- Ca2MgPt4Sb3 (P-4m2): DFT (r2SCAN) imaginary part of the interband dielectric function at 3 eV 10, imaginary part of the interband dielectric function at 5 eV 6.3